Calculated properties

wurtzite-type ZnO(10-10), clean surface, reaction Zn* + WF6(g) → [1 W in Zn's place, with 4 F adsorbed]* + ZnF2(g) at a top Zn atom (originally bonded to 3 O), simulation cell with a 1.34 nm² cross-section parallel to the surface
functional: RPBE//r2SCAN+rVV10
remark: not checked against measurements
conversion energy ΔE_conv: -0.30 eV

pristine monoclinic HfO2(-111), reaction Hf* + SiCl4(g) → [1 Si in Hf's place]* + HfCl4(g) at a top Hf atom (originally bonded to 6 O), simulation cell with a 1.31 nm² cross-section parallel to the surface
functional: HSE06-D3(BJ)//r2SCAN+rVV10
remark: not checked against measurements
conversion energy ΔE_conv: 1.22 eV

clean CaO(100) surface, reaction Ca* + WF6(g) → [1 W in Ca's place, with 4 F adsorbed]* + CaF2(g) at a top Ca atom (originally bonded to 5 O), simulation cell with a 1.37 nm² cross-section parallel to the surface
functional: rev-vdW-DF2//r2SCAN+rVV10
remark: not checked against measurements
conversion energy ΔE_conv: -3.50 eV

bare rutile-phase TiO2(110) slab, reaction Ti* + MoF6(g) → [1 Mo in Ti's place, with 2 F adsorbed]* + TiF4(g) at a top Ti atom (originally bonded to 5 O), simulation cell with a 1.15 nm² cross-section parallel to the surface
functional: r2SCAN+rVV10
remark: not checked against measurements; sensitive to the slab's thickness
conversion energy ΔE_conv: -2.28 eV

bare rutile SnO2(110), reaction Sn* + ZrCl4(g) → [1 Zr in Sn's place]* + SnCl4(g) at a top Sn atom (originally bonded to 5 O), 1.29 nm² cell
functional: r2SCAN+rVV10
remark: not checked against measurements; sensitive to the slab's thickness
conversion energy ΔE_conv: -0.88 eV

clean Cu2O(111) surface, reaction Cu* + BF3(g) → [1 B in Cu's place, with 2 F adsorbed]* + CuF(g) at a top Cu atom (originally bonded to 1 O), simulation cell with a 1.24 nm² cross-section parallel to the surface
functional: HSE06-D3(BJ)//r2SCAN+rVV10
remark: not checked against measurements; a state may be metastable; another spin state is close in energy; its electronic state is in doubt; the new atom lies far from the old one's site
conversion energy ΔE_conv: 3.00 eV

pristine hexagonal La2O3(0001), reaction La* + Al(CH3)3(g) → [1 Al in La's place]* + La(CH3)3(g) at a top La atom (originally bonded to 6 O), simulation cell with a 1.20 nm² cross-section parallel to the surface
functional: rev-vdW-DF2//r2SCAN+rVV10
remark: not checked against measurements
conversion energy ΔE_conv: 3.97 eV

adsorbate-free α-Al2O3(0001), reaction Al* + BCl3(g) → [1 B in Al's place]* + AlCl3(g) at a top Al atom (originally bonded to 3 O), simulation cell with a 1.37 nm² cross-section parallel to the surface
functional: ωB97M-V//r2SCAN+rVV10
remark: not checked against measurements
conversion energy ΔE_conv: -1.69 eV

clean CuO(111) surface, reaction Cu* + TiCl4(g) → [1 Ti in Cu's place, with 2 Cl adsorbed]* + CuCl2(g) at a top Cu atom (originally bonded to 3 O), simulation cell with a 1.39 nm² cross-section parallel to the surface
functional: r2SCAN+rVV10
remark: not checked against measurements; another spin state is close in energy; r2SCAN+rVV10 distorts this crystal's cell
conversion energy ΔE_conv: -1.12 eV

bare NiO(100), reaction Ni* + SiCl4(g) → [1 Si in Ni's place, with 2 Cl adsorbed]* + NiCl2(g) at a top Ni atom (originally bonded to 5 O), 1.38 nm² cell
functional: HSE06-D3(BJ)//r2SCAN+rVV10
remark: not checked against measurements
conversion energy ΔE_conv: -0.82 eV

bare bixbyite Sc2O3(111), reaction Sc* + AlCl3(g) → [1 Al in Sc's place]* + ScCl3(g) at a top Sc atom (originally bonded to 5 O), 1.67 nm² cell
functional: HSE06-D3(BJ)//r2SCAN+rVV10
remark: not checked against measurements
conversion energy ΔE_conv: 0.72 eV

bare MgO(100), reaction Mg* + BCl3(g) → [1 B in Mg's place, with 1 Cl adsorbed]* + MgCl2(g) at a top Mg atom (originally bonded to 5 O), 1.41 nm² cell
functional: rev-vdW-DF2//r2SCAN+rVV10
remark: not checked against measurements
conversion energy ΔE_conv: 0.80 eV

bare (010) surface of β-Ga2O3, reaction Ga* + TiCl4(g) → [1 Ti in Ga's place, with 1 Cl adsorbed]* + GaCl3(g) at a top Ga atom (originally bonded to 3 O), simulation cell with a 1.37 nm² cross-section parallel to the surface
functional: ωB97M-V//r2SCAN+rVV10
remark: not checked against measurements; the surface is metastable, as it has a lower form
conversion energy ΔE_conv: -2.28 eV

pristine monoclinic ZrO2(-111), reaction Zr* + 2 BCl3(g) → [2 B in Zr's place, with 2 Cl adsorbed]* + ZrCl4(g) at a top Zr atom (originally bonded to 6 O), simulation cell with a 1.33 nm² cross-section parallel to the surface
functional: r2SCAN+rVV10
remark: not checked against measurements
conversion energy ΔE_conv: -4.92 eV